DFT results

When rhombohedral PdPt4Te8 (space group R-3m) is calculated with r2SCAN+rVV10, the colour CIELAB (L*) is 78, the colour CIELAB (a*) is 1, the colour CIELAB (b*) is 4 and the colour CIELAB (C*) is 4. When Zr2PTe (space group R3m) is calculated with r2SCAN, the plasma frequency is 4.53 eV, the rms Fermi velocity is 5.73 ×10⁵ m/s, the resistivity times mean free path is 14.1 ×10⁻¹⁶ Ω m², the lowest plasma frequency is 4.51 eV, the highest plasma frequency is 4.57 eV and the resistivity times mean free path along best axis is 13.3 ×10⁻¹⁶ Ω m². We ran r2SCAN on orthorhombic Cr5Ga (space group Cmmm) and found that its energy above hull is 5 meV/atom, its cohesive energy is 3.43 eV/atom and its density is 6.92 g/cm³. We ran r2SCAN+U on triclinic ZnNi2AsO6 (space group P1) and found that its mean electron effective mass is 5.90 electron masses. We ran r2SCAN+U on monoclinic Bi2FeTiO6 (space group P2_1/c) and found that its electrons per atom (filled shells, Bi 6s) is 1.8, its band centre from the valence band top (filled shells, Bi 6s) is -9.08 eV, its electrons per atom (filled shells, Bi 6p) is 1.3, its band centre from the valence band top (filled shells, Bi 6p) is -4.90 eV, its electrons per atom (filled shells, Fe 3d) is 6.2 and its band centre from the valence band top (filled shells, Fe 3d) is -3.35 eV. We ran r2SCAN with spin–orbit coupling on Na2H2S (space group I4/mmm) and found that its valence split off energy is 0.071 eV, its valence spin splitting is 0.00 meV, its valence spin splitting coefficient α is 0.00 eV Å, its conduction spin splitting is 0.00 meV and its conduction spin splitting coefficient α is 0.00 eV Å. When monoclinic C19H13N5O2 (space group Cc) is calculated with r2SCAN+rVV10, the mean Bader charge (C) is 0.33 e, the mean Bader charge (H) is 0.13 e, the mean Bader charge (O) is -1.23 e and the mean Bader charge (N) is -1.09 e. When PtTe2Se2 (space group C2/m) is calculated with r2SCAN+rVV10, the electrons per atom (filled shells, Pt 5d) is 8.8, the band centre from the Fermi level (filled shells, Pt 5d) is -4.41 eV, the electrons per atom (filled shells, Te 5s) is 1.9, the band centre from the Fermi level (filled shells, Te 5s) is -11.98 eV, the electrons per atom (filled shells, Te 5p) is 3.8 and the band centre from the Fermi level (filled shells, Te 5p) is -3.95 eV.